Calculations on monoclinic In2Ga3Sb5 in C2, monoclinic with SevenNet-l3i5 (machine-learned potential) (remark: without LO-TO splitting) yield an ω_max(Γ) of 181 1/cm.